First-principles data

When the (110) surface plane of BaPt2Sb2 (C2/m) (t_film = 19.1 Å) is calculated with r2SCAN+rVV10+SOC (remark: doubtful: it includes the strain energy of another functional's geometry), the E_surf is 0.82 J/m².
We ran r²SCAN on the (110) surface plane of Ga2GeTe (I-42d) (t_film = 4.2 Å) and found that its ionization potential (IP) is 5.25 eV.
We ran r²SCAN on the (10-10) surface plane of Zr6Ga2Al (P-62m) (t_film = 6.5 Å) and found that its electron work function is 3.58 eV.
When MgPt4Ni4 (I4/mmm) is calculated with EAM (force field), the stiffness matrix element C44 is 82.14 GPa, the highest zone-center phonon frequency of the computed cell is 414.7 cm-1, the isotropic Poisson ratio (VRH) is 0.371, the longitudinal acoustic velocity (polycrystalline average) is 4.193 km/s, the transverse wave speed cT in a polycrystalline solid is 1.899 km/s and the Debye temperature from elastic wave velocities is 267.0 K.